First-principles data

According to r²SCAN, the (101) surface of TbFe4Al8 (I4/mmm) has a surface energy of 1.9 J/m2.
At the r2SCAN+rVV10 level, the (100) surface of BaEr2Te4 (Pnma) shows a surface energy of 0.6 J/m2.
At the r²SCAN level, the (331) face of pyrochlore lutetium hafnate (#227) shows a surface energy of 1.2 J/m2.
At the r²SCAN level, the (100) surface of quadruple perovskite SrCu3Fe4O12 (Im-3) shows a surface energy of 1.2 J/m2.